Calculated properties

With HSE06+D3, we obtain for bcc SF6 (space group Im-3m) (at 8 GPa) a calculated VBM–CBM gap of 9.6 eV. Calculations on Cd2AlIn3O8 (space group R-3m) with DFT-r2SCAN yield a calculated VBM–CBM gap of 1.7 eV. Calculations on InGa$_5$AsBi$_5$ (space group P3m1) (in the InGa$_5$AsSb$_5$ lattice) with DFT (LDA) yield a calculated VBM–CBM gap of 0.0 eV. In the lab, unstrained Cu2CdSnS4 (tetragonal, I-42m) shows a band gap of 1.39 eV. With DFT-r2SCAN, we obtain for stannite Cu2CdSnS4 (space group I-42m) (+1% uniaxial strain along [110], other dimensions held) a calculated VBM–CBM gap of 0.3 eV. With SOGGA, we obtain for Hf$_2$TiTe$_6$ (space group C2/m) (-2% isotropic strain within the (100) plane) a calculated VBM–CBM gap of 0.0 eV. With DFT-HSE06, we obtain for Y$_4$Pd$_3$Pt (space group P4/mmm) a calculated VBM–CBM gap of 0.0 eV. With rVV10, we obtain for C$_5$H$_7$N$_{11}$O$_6$ (space group P-1) (at 2 GPa) a calculated VBM–CBM gap of 1.5 eV. Calculations on cubic Na3AuTe2 (space group #214) (+3.6% [111] uniaxial strain) with DFT-PBEsol yield a calculated VBM–CBM gap of 2.0 eV. Calculations on ZrCo$_2$Ge$_3$ (space group I4/mmm) ((001) plane strained biaxially by -3%, remaining dimensions unchanged) with DFT-PBEsol yield a calculated VBM–CBM gap of 0.0 eV. Measurements on unstrained TiSi2 (ε) find a band gap of 0 eV (metallic, no gap). Calculations on hexagonal C40 titanium disilicide (-1% isotropic strain within the (10-10) plane) with HISS yield a calculated VBM–CBM gap of 0.0 eV. With DFT-HSE06, we obtain for Y$_2$Cr$_2$C$_3$ (space group C2/m) (+1% isotropic strain within the (001) plane) a calculated VBM–CBM gap of 0.0 eV. With HISS, we obtain for WCo2 (space group C2/m) (at 12 GPa) a calculated VBM–CBM gap of 0.0 eV. With DFT-PBEsol, we obtain for CoPtNiSi3 (space group Pmm2) (+1% biaxial strain in the (100) plane, other dimensions held) a calculated VBM–CBM gap of 0.0 eV. With rVV10, we obtain for HfTaW$_6$S$_{12}$Se$_4$ (space group Imm2) (at 2 GPa) a calculated VBM–CBM gap of 0.0 eV. Calculations on BaLaO$_6$I (space group P312) with LC-ωPBE yield a calculated VBM–CBM gap of 9.2 eV. With HSEsol+SOC, we obtain for Sc4Ag2CuAl (space group R-3m) a calculated VBM–CBM gap of 0.0 eV.